Simulation summary

1. Y3Ni2MnAl3 [P-62m], -1.5% biaxial strain in the (0001) plane: GGA-PBEsol density of states within about 0.2 eV of the Fermi level 0.730 states/eV per atom, spin polarisation near the Fermi level 11.12 %, largest spin moment on one atom 2.586 μB, energy relative to the unstrained cell 2.596 meV/atom, mean in-plane stress, positive in tension -1.355 GPa